Calculated properties

Compound	Space group	System	Functional	Remark	Result
silicon nitride cluster model Si(NH2)2(OH)-NHSiH3 in the second intermediate state of its Si–N bond-breaking reaction with H3PO4 in water	-	no further explicit waters, etchant at 1 mol/L, associative path; at this point: adduct	B3LYP-D4/C-PCM	-	Si–N(leaving group) distance 1.731 Å
O_i close to the Si(001)–HfO2 boundary	-	0.7 Å into the Si from interface 1, the upper (001) face of Si against HfO2, bonded to 2 Hf + 1 Si at charge 0, bonded to 3 Hf at charge -2, Fermi level at the VBM of Si, against O2 molecules	r2SCAN meta-GGA	one site in one model; includes a wider rearrangement of the stack; not converged with the cell's size; its depth differs with its charge; not checked against measurements	E_form(q = -2) -1.76 eV
amorphous gallium zinc oxide with an atomic Ga:Zn ratio of 5:1	-	O atom (bonded to 3 Ga; 2.80 Å from the defect) at an O vacancy holding two H (charge +2; as one H on metal and a hydroxyl; the missing O was bonded to 3 Ga; nearest metals Ga at 1.8 Å, Ga at 1.8 Å, Ga at 2.5 Å, Ga at 3.3 Å and Ga at 3.4 Å)	r2SCAN meta-GGA	not checked against measurements; a learned potential made the glass; without the cell's charged background, about 0.2 eV higher per unit of positive charge; with the core hole its sign may differ	ΔEB(O 1s, initial state) with respect to the pristine-film O average 0.80 eV; defect-induced initial-state shift in the O 1s binding energy of the same atom 0.28 eV
a-InGaZnO (In:Ga:Zn = 5:1:6)	-	In atom (bonded to 6 O; 3.74 Å from the defect) at an O vacancy holding two H (charge 0; as two H on metals; the missing O was bonded to 1 In and 2 Zn; nearest metals Zn at 1.9 Å, In at 2.1 Å, Zn at 2.1 Å, Zn at 2.8 Å and Zn at 3.0 Å)	r2SCAN meta-GGA	such values missed their lab check, which had only other elements; a learned potential made the glass; includes a lasting rearrangement of the glass	¹¹⁵In NQCC (C_Q) 122 MHz; η (EFG) 0.48
a-InGaZnO (In:Ga:Zn = 2:1:3)	-	O atom (bonded to 1 Ga and 3 Zn; 3.25 Å from the defect) at an O vacancy holding one H (charge +1; as H on metal; the missing O was bonded to 3 In; nearest metals In at 2.1 Å, In at 2.2 Å, In at 2.6 Å, Ga at 2.7 Å and Ga at 3.2 Å)	LAK on r2SCAN geometries	such values missed their lab check; a learned potential made the glass; the sign means little, as η is near 1	oxygen-17 quadrupolar coupling C_Q 1.29 MHz
the gas-phase abstraction Ni(dmap)2 + OH → Ni(CH3N(CH2)CH2CH(CH3)O)(dmap) + H2O	-	dmap: 1-dimethylamino-2-propoxide	ωB97X-D3(BJ) (ωB97X-V for some structures)	spin-contaminated	change in entropy from reactants to products at 298 K and 1 bar 32.7 J/(mol K); ΣZPE(products) − ΣZPE(reactants) -6.4 kJ/mol
β-Si3N4(0001) slab with 6.0 F and 6.0 NH per nm² on its surface	-	N atom (in C6H18N3Zr; bonded to 2 C and Zr; one of 3 alike) of reacted Zr(NMe2)4 (split into C6H18FN3Zr (with F from the slab, with no bond to the surface) and C2H6N (on Si)), coverage 0.67 per nm²	HSE06 ΔSCF on r2SCAN+rVV10 geometries	not checked against measurements; other products may be lower	N 1s XPS chemical shift referenced to nitrogen bonded to 2 C and Zr in gaseous tetrakis(dimethylamido)zirconium(IV) 0.44 eV
amorphous Ta48C12N40	-	melt-quenched	DFT (PBEsol)	some light atoms bonded to each other; a learned potential made the glass	ρ 12.6 g/cm³
structurally rearranged, initially clean (001) face of monoclinic ZrO2 with 5.6 oxygen atoms per square nanometer each replaced by 2 Br	-	1.07 nm² cell	r2SCAN+rVV10	a rebuilt layer, which a real surface needn't reach	mean net atomic charge (Bader) before modification, surface Zr that gains 2 added Br neighbours 2.61 e; mean Bader charge of surface Zr bonded to 2 added Br, after modification 2.58 e; initial mean bond distance to back-bonded O neighbours, intact bonds, for surface Zr that takes up 2 added Br 2.154 Å; average backbond length to O after the modification for surface Zr bound to 2 of the added Br (intact backbonds only) 2.121 Å
P-4m2 Si3Ge with 7.5×10²⁰ Mn atoms/cm³ occupying 2.08% of the Si positions	-	ordered alloy, periodic array of neutral dopants, site beside 2 Si and 2 Ge, at the undoped r2SCAN lattice, site symmetry mm2, no spin-orbit coupling	HSE06 on r2SCAN geometries	not checked against measurements; another form is close in energy, and other methods may prefer it; unreliable, as the coarse k-mesh may polarize the carriers falsely; its carriers are neither clearly free nor bound	magnetic moment per dopant atom 3 μB; magnetic moment of the manganese atom 3.94 μB; magnetic moment μNN on the neighbors of Mn -0.46 μB
o-HfO2	Pca2_1	fluorine–scandium defect pair (F_{O}–Sc_{Hf}), charge +1, spin 1/2, on the O site with 3 Hf at a mean 2.10 Å, about C1 symmetry, nucleus: O with 2 Hf at 2.14 to 2.24 Å and 1 Sc at 2.27 Å, with the most spin	PBEsol on HSE06 geometries	a lower, rearranged state exists; the electron may be partly the host's own	isotropic part of the ¹⁷O hyperfine tensor -21.4 MHz; anisotropic part b of the ¹⁷O hyperfine interaction (A∥ = a_iso + 2b) -78.0 MHz; ¹⁷O NQCC -7.74 MHz; Voronoi atomic spin population ρ 0.525 electrons
amorphous indium zinc oxide with an atomic In:Zn ratio of 1:2	-	O atom (bonded to 1 In and 3 Zn at 1.92 to 2.13 Å), defect-free, quenched sample 7	r2SCAN meta-GGA	such values missed their lab check; a learned potential made the glass	oxygen-17 quadrupolar coupling C_Q -1.16 MHz; η (EFG) 0.23
WC	P-6m2	vacancy-assisted gold migration, on C's site, paired with a vacancy of C	optB86b-vdW on r2SCAN geometries	not checked against measurements; an upper bound; activation energies built on it missed their lab check	migration energy in the (001) plane 3.90 eV; upper bound on the barrier to 3D long-range migration, Em 4.87 eV; peak energy of the highest impurity–vacancy exchange step, measured from the most strongly bound impurity–vacancy pair 1.99 eV
solid Cr(tBu-amd)2(C4H6N3) (C4H6N3 has SMILES Cc1n[n-]c(C)n1)	-	molecular crystal, space group C2/c, 2 formula units per primitive cell	PBE0-D4//rev-vdW-DF2	the same calculation in rev-vdW-DF2 missed its lab check on differences between like compounds; melting and decomposition are ignored; this method overstates metal-organics' vapor pressures, on average over tenfold	log10 of the vapor pressure in Pa at 25 °C -2.3; log10 of the vapor pressure in Pa at 150 °C 3.8; log10 of the vapor pressure in Pa at 200 °C 5.3; log10 of the vapor pressure in Pa at 250 °C 6.5; sublimation point at 1 Torr 380 K
Ga adatom on Ni(100)	-	-	transition-state theory on r2SCAN+rVV10 with RPBE's prefactor	this method missed its lab check on barriers; the prefactor is assumed, and may be tenfold off	Γex per path for adatom exchange with a surface atom at 25 °C 5.4e-07 s⁻¹; Γex per path for adatom exchange with a surface atom at 100 °C 0.0034 s⁻¹; Γex per path for adatom exchange with a surface atom at 250 °C 74 s⁻¹; Γex per path for adatom exchange with a surface atom at 400 °C 19000 s⁻¹
amorphous InGaZnO4	-	O atom (neighbours Ga at 1.84 Å (which has 4 O), In at 2.23 Å (4 O), Zn at 2.35 Å (5 O), In at 2.40 Å (6 O); 5.22 Å from the defect) at an O vacancy holding one H (charge 0; as H on metal; the missing O was bonded to 3 In; nearest metals In at 2.0 Å, In at 2.2 Å, In at 2.3 Å, Zn at 3.1 Å and In at 3.1 Å)	r2SCAN meta-GGA	not checked against measurements; a learned potential made the glass; the structure isn't a minimum in HSE06; it may ionize in a larger cell; this form is never the stable one in HSE06	A_iso(¹⁷O) -40.5 MHz; ¹⁷O hyperfine tensor eigenvalue closest to zero -33.0 MHz; ¹⁷O hyperfine tensor eigenvalue of second-largest magnitude -33.1 MHz; ¹⁷O hyperfine coupling Azz (largest-magnitude principal value) -55.5 MHz
Mg3CdTe4	P-43m	substitutional phosphorus impurity at the tellurium site, an ordered alloy	r2SCAN+rVV10 with HSE06 band edges + a polaron self-interaction correction	a charge may not be stable; this method missed its lab check on levels	no-phonon line energy for electron trapping by the defect in charge state 0 2.05 eV; lattice relaxation energy for electron capture by the 0 charge state 0.42 eV; average phonon energy for electron capture in charge state 0 30 meV; lower bound on the electron–phonon coupling strength (Huang–Rhys S) for electron capture at defect charge 0 14.0; classical barrier for nonradiative electron capture in the 0 charge state 1.59 eV; PL band width W(300 K) for electron capture by the 0 state 0.37 eV
zinc blende SiGe	-	substitutional manganese impurity at the silicon site, an ordered alloy, charge 0, spin 3/2, about C3v symmetry, nucleus: Si with 4 Ge at 2.40 Å, 7.84 Å from the atom with the most spin, mean of 6 alike	r2SCAN on HSE06 geometries	may be spin-contaminated; sensitive to the k-mesh; the isotropic part lacks core polarization	²⁹Si isotropic hyperfine coupling constant 1.44 MHz; anisotropic HF interaction constant b for ²⁹Si (defined by A∥ = a + 2b) 0.53 MHz
reaction (Cp)* → cyclo[CCHCHCHCH]* + H* on Al/Cu-terminated θ-CuAl2(101)	-	-	rev-vdW-DF2	-	C–H distance in the transition state, breaking bond 1.80 Å; abs(ν_imag) at the TS, rigid slab 1024 cm⁻¹; net Bader charge of the adsorbate at the transition state -1.18 e; zero-point energy contribution to the forward activation barrier -0.18 eV
gas-phase abstraction reaction of Br atoms with Si(CH3)4 to give Si(CH2)(CH3)3 and HBr	-	-	CCSD(T)//ωB97X-D3(BJ)	-	enthalpy of reaction at 298 K 57.2 kJ/mol
amorphous SiO2 with 4.1 OH per nm²	-	O atom (in C2H5OSb; bonded to C and Sb) of the adsorbed product of the step O-H* + O-Sb(OEt)2* → (O)2Sb(OEt)* + EtOH (earlier: Sb(OEt)3 binds at O-H and loses OEt as EtOH), coverage 0.69 per nm²	PBEsol ΔSCF on r2SCAN+rVV10 geometries	not checked against measurements; one small patch, and a learned potential made the glass; the surface is metastable, as it has a lower form; the product may have lower forms; less sure, as electrons probably drifted into a level that the hole pulls down	core-level O 1s binding-energy shift (relative to O bonded to C and Sb in gaseous Sb(OEt)3) 0.02 eV
NbC	Fm-3m	F at a vacancy trap on the C sublattice, F next to 6 Nb and 12 C	r2SCAN+rVV10 on rescaled r2SCAN geometries	not checked against measurements	vacancy trapping energy of interstitial fluorine neglecting zero-point energy (positive when trapping is favorable) 4.20 eV; F–vacancy binding energy (relative to interstitial F, positive for attraction, with r2SCAN ZPE correction) 4.21 eV
bimolecular gas-phase exchange WF6 + Ga(CH3)3 → W(CH3)F5 + Ga(CH3)2F	-	-	PBE0-D3(BJ)//ωB97X-D3(BJ) (ωB97X-V for some structures)	not checked against measurements	enthalpy of activation at 298 K (singlet pathway, from separated reactants) 53.3 kJ/mol
SiHI2_ad on the Si termination of tetragonal WSi2(112) already bearing F adatoms at an areal density of 14.5 nm⁻²	-	1.24 nm² cell	r2SCAN+rVV10//rev-vdW-DF2	the same calculation in rev-vdW-DF2 missed its lab check on clean surfaces; the surface itself rearranges; the layer rearranges into a higher form than its reference, and a lower one may exist; an adsorbed state may be short-lived; the layer has a lower arrangement that the search missed; may include a further rebuilding of the surface	adsorption energy penalty vs. the clean surface (positive = weaker binding) 0.40 eV
zinc blende GaP	F-43m	substitutional tantalum impurity at the gallium site, net spin 1 μB at charge +1 and 2 μB at charge 0	HSE06 hybrid DFT	-	(+/0) CTL above the VBM 0.81 eV; (+/0) CTL below the CBM 1.45 eV
reaction in which H2O2 oxidizes the Si-Si bond of the silicon model cluster Si(SiH3)(OH)2-SiH3 in water	-	2 further explicit waters, etchant at 1 mol/L, multistep oxidation	ωB97M-V/SMD//B3LYP-D4	this method missed its lab check; the change with temperature is unreliable	activation free energy at 80 °C (largest rise from the reactants or any earlier minimum) 94.9 kJ/mol; base-10 logarithm of the per-bond Eyring rate in s⁻¹ at 80 °C and an etchant concentration of 1 mol L⁻¹ -1.2
a-InGaZnO (In:Ga:Zn = 4:2:3)	-	In atom (bonded to 5 O; 3.05 Å from the defect) at an O vacancy with one H 2.2 Å away (charge -1; as H on metal; the missing O was bonded to 1 In, 1 Ga and 2 Zn; the metals nearest to the vacant site are Zn at 1.4 Å, Ga at 1.5 Å, Zn at 2.0 Å, In at 2.4 Å and Zn at 3.4 Å)	LAK on r2SCAN geometries	such values missed their lab check, which had only other elements; a learned potential made the glass; it may ionize in a larger cell; metals trap two of the electrons, and in HSE06 such forms are almost never as stable as charge +1	¹¹⁵In NQCC (C_Q) -190 MHz
reactant complex of the gas-phase reaction Ru(C2H5)Cp(CO)2 + Si(O)(OSiH3)2 → Ru(OSi(OSiH3)2(CH2CH3))Cp(CO)2	-	singlet; second reactant: a molecular model of a silanone, which is an Si=O; surface modeled: silica	PW6B95-D3(BJ)//ωB97X-D3(BJ)	not checked against measurements	H_rel (298 K, separated reactants as zero) -49.0 kJ/mol
interstitial O near SiO2 on Si-strained Si0.75Ge0.25(001)	-	1.8 Å into the Si0.75Ge0.25 from interface 1, bonded to 2 Si at charge 0, bonded to 2 Si at charge -2, Fermi level at the VBM of Si0.75Ge0.25, against O2 molecules	r2SCAN meta-GGA	one site in one model; its rebonding leaves an atom further out short of a bond; its depth differs with its charge; not checked against measurements	E_form(q = -1) -0.58 eV
amorphous gallium zinc oxide with an atomic Ga:Zn ratio of 1:1	-	O atom (neighbours Ga at 1.86 Å (which has 4 O), Ga at 1.94 Å (4 O), Zn at 2.10 Å (4 O), Zn at 2.25 Å (5 O); 2.4 Å from the defect) at an O vacancy holding one H (charge +1; as H on metal; the missing O was bonded to 1 Ga and 2 Zn; nearest metals Zn at 2.0 Å, Ga at 2.1 Å, Zn at 2.3 Å, Ga at 2.9 Å and Ga at 3.2 Å)	HSE06 on r2SCAN geometries	such values missed their lab check; a learned potential made the glass; the sign means little, as η is near 1	oxygen-17 quadrupolar coupling C_Q 2.13 MHz; η (EFG) 0.90
unmodified titanium (0001)	-	ordered monolayer of the thiol C18H38S (R-SH → RS* + ½ H2, R = octadecyl), 5.39 molecules per nm², 2 per cell	rev-vdW-DF2	not checked against measurements; r2SCAN+rVV10's magnetism here may be an artefact	work function Φ of the uncoated substrate 4.56 eV
amorphous indium zinc oxide with an atomic In:Zn ratio of 1:1	-	In atom (bonded to 6 O; 3.97 Å from the defect) at interstitial H (charge -1; as H on metal; nearest metals In at 1.8 Å, Zn at 2.6 Å, In at 3.1 Å, Zn at 3.1 Å and Zn at 3.1 Å)	LAK on r2SCAN geometries	such values missed their lab check, which had only other elements; a learned potential made the glass; usually not the lowest form at this charge; the sign means little, as η is near 1	¹¹⁵In NQCC (C_Q) -70 MHz